crystal  space group  case  functional  remark  volume [Å³ per atom]
Ag1 F3 Li2  No. 164  at 4.5 GPa  HSE06 hybrid DFT  -  10
Co3 Ni2 Ru1 Si4  No. 42  -  GGA-PBEsol  -  12
Fe4 Pd1 Pt1  No. 216  spins parallel  AM05  -  12
Se6 Sn1 Te2 Zr3  No. 156  at 4.5 GPa  r²SCAN+rVV10  -  25
Cr1 Sb2 Ti6  No. 38  +1% uniaxial strain along [001]  MACE-MPA-0 (machine-learned potential)  doubtful: it relaxed to a cell whose proportions differ from the given one's by over 8%  18
Zn3BeN2O  P4/mmm  -  TM  doubtful: the cell isn't fully relaxed  10
C1 Ga1 Ta2  No. 194  at 15 GPa  PET-OMat-S (machine-learned potential)  -  13
Cu3 Pt4  No. 146  -1% uniaxial strain along [1-100]  MEAM (force field)  -  14
HfCo2NiSi5  P3m1  -1.6% uniaxial strain along [0001]  SOGGA  -  14
Cu2 Hg1 S4 Si1  No. 31  -  DFT-LDA  -  18
In3Ga4P6As  R3m  +1% biaxial strain in the (0001) plane  GGA-PBEsol  -  23
Al4 Cu2 Ni1 Pt1  No. 47  -  r2SCAN meta-GGA  -  13
Ir1 O6 Rh1 Sr1  No. 163  -  r2SCAN meta-GGA  -  14
Mo3 S4 Te4 W1  No. 187  -  BEEF-vdW  -  23
Fe1 Pd2 Se2  No. 72  -0.8% uniaxial strain along [010]  r2SCAN meta-GGA  doubtful  17
As2 Ni4 P2 Pd1 Rh3  No. 25  -  r2SCAN meta-GGA  -  13